DFT results

B3LYP-D4/C-PCM with no outer waters predicts that [Ga(C2H2O2S)(H2O)4]⁺ dissolved in water (octahedral, singlet, ligand bound by 1 carboxyl O and 1 thiol S; ligand, in any protonation state: thioglycolate) has a Ga–O(carboxyl) bond length of 1.955 Å, a bond length from Ga to the ligand's thiol S of 2.274 Å, a shortest Ga–OH2 bond length of 2.054 Å and a maximum Ga–O(water) bond length of 2.097 Å.
B3LYP-D4/C-PCM with no outer waters predicts that [Ga(C7H5O2)(H2O)5]2+ (solvent: water) (octahedral, singlet, ligand bound by 1 carboxyl O; ligand, in any protonation state: benzoate) has a Ga–O(carboxyl) bond length of 1.923 Å, a shortest Ga–OH2 bond length of 1.979 Å and a maximum Ga–O(water) bond length of 2.031 Å.